DFT results

## Na4OI2(100) surface (I4/mmm), slab thickness = 9.3 Å
DFT-HSE06 results
surface energy per unit area: 0.25 J m-2

## In3Ga4P6As (Cm), As_{Ga}^{0} center (site 4 of 4), 28-atom cell, μi = μi(pure element)
DFT-HSE06 results
remark: doubtful: it includes the strain energy of another functional's geometry
formation enthalpy: 2.78 eV

## Ti3Ga, thin (111)-oriented layer, approx. thickness 9 Å, Al instead of the outermost Ga
DFT-r2SCAN results
theoretical band gap Eg: 0.00 eV

## In3O4 (I41/amd), Zn_{In} center (4-fold site), 1 in every 12 substituted
BEEF-vdW results
DOS near EF (about ±0.4 eV): 0.132 states/eV per atom

## NaAg2Cl3 (I4/mmm), I substituting for Cl (next to 5 Ag and 1 Na), 1 in 15
DFT-r2SCAN results
energy of substitution: 0.67 eV

## YHfP2 (R-3m)
PET-MAD-S 1.6 (machine-learned potential) results
bulk modulus K: 110 GPa

## Ca2Pd2Bi (C2/c)
DFT-r2SCAN results
ΔHf: -0.79 eV atom⁻¹

## Y5Ni2Te (Fmmm), neutral Te interstitial, 32-atom cell
DFT-r2SCAN results
largest displacement of a host atom: 2.393 Å

## Y5MoWS12 (C2)
DFT-PBEsol results
remark: doubtful: a missing or small moment may come from starting with too little spin, or none
net magnetization: 0.04 μB per atom

## Rh2Ge, (100) film, about 11 Å thick, with Ir for the outermost Rh
DFT-HSE06 results
theoretical band gap Eg: 0.00 eV

## wolframite-type magnesium molybdate(001) surface, slab thickness = 4.9 Å
r2SCAN+rVV10 results
surface energy per unit area: 0.95 J m-2

## BaCo3NiO8 (R-3m), Cu substituting for Ni, 1 in 4
vdW-DF-C09 results
remark: doubtful: the moment doesn't fit the electron count, so bands are partly filled on this k-mesh
total magnetization of the cell: 6.859 μB
largest atomic spin magnetic moment: 0.757 μB

## HfCoAl5 (P4/mmm), Co_{Al}^{0} center (12-fold site), 28 atoms per supercell
vdW-DF-cx results
DOS near EF (about ±0.4 eV): 0.350 states/eV per atom

## Ni2AuSn2(11-20) surface (P3m1), slab thickness = 8.5 Å
HSE12+SOC results
DOS near EF (about ±0.2 eV): 0.384 states/eV per atom

## Zr4NiGe (I422)
r2SCAN+SOC results
DOS near EF (about ±0.4 eV): 1.055 states/eV per atom

## MgZn2Cd3S2Se4 (Cm)
DFT-PBEsol results
harmonic mean of the directional hole effective masses: 0.287 m_e
excess enthalpy over a mechanical mixture of Cm MgZn5S2Se4 and Cm MgCd5S2Se4: 1.346 meV/atom

## In3BiS2SeTe3 (Imm2)
SOGGA results
remark: doubtful: it includes the strain energy of another functional's geometry
excess enthalpy over a mechanical mixture of Imm2 In4S2SeTe3 and Imm2 Bi4S2SeTe3: 3.014 meV/atom

## InGa3PAs3(11-20) surface (R3m), slab thickness = 10.1 Å
DFT-HSE06 results
average nearest-neighbor distance: 2.441 Å
slab thickness between the outermost nuclei: 9.125 Å
minimum nearest-neighbour distance: 2.347 Å

## MgZrPtAg(110) surface (F-43m), slab thickness = 9.3 Å
DFT-HSE06 results
remark: doubtful: it includes the strain energy of another functional's geometry
surface energy per unit area: 1.26 J m-2

## K2Sn4SeS7 (P1)
DFT-PBEsol results
effective mass of electrons: 0.81 m_e

## β-tellurium trioxide, In_{Te} center, 1 in every 8 substituted
DFT-HSE06 results
energy of substitution: 5.58 eV

## MnCo(100) surface (Pmma), slab thickness = 5.8 Å
DFT-PBEsol results
remark: doubtful
surface energy per unit area: 3.22 J m-2

## SrO3(010) surface (Aea2), slab thickness = 12.9 Å
r2SCAN+SOC results
ionization potential: 4.78 eV

## ScZrPd4Ga2 (P-6m2), Pt substituting for Pd (next to 3 Ga, 4 Pd, 3 Sc and 1 Zr), 1 in 16
r2SCAN+SOC results
DOS near EF (about ±0.4 eV): 0.529 states/eV per atom